First-principles data

Formula; Symmetry; Functional; Remark; Result
Zr-Pd compound ZrPd2; I4/mmm, No. 139; r2SCAN + Boltzmann transport with electron-phonon scattering; "this method missed its lab check; the lattice has imaginary phonons at 295 K in one or more functionals"; "ρ_a(295 K), phonon-limited 13.2 μΩ cm; electron-phonon resistivity at 295 K along [001] 24.9 μΩ cm; resistivity due to phonon scattering at T = 295 K (1/σ_avg, with σ averaged over directions) 15.7 μΩ cm; electron mean free path λ at 295 K, from the ρλ product and the phonon-limited resistivity 8.22 nm"
Li-Rh-In compound LiRhIn2; Fm-3m, No. 225; r2SCAN + Boltzmann transport with electron-phonon scattering; this method missed its lab check; "phonon contribution to the electrical resistivity at 295 K 8.58 μΩ cm; electron mean free path λ at 295 K, from the ρλ product and the phonon-limited resistivity 11.0 nm"